DFT results

When F18Ge2SnSr3 in R32 is calculated with r²SCAN, the energy of mixing ΔE_mix (reference states: SrSnF6 and SrGeF6, both in space group P312) is -9.277 meV/atom.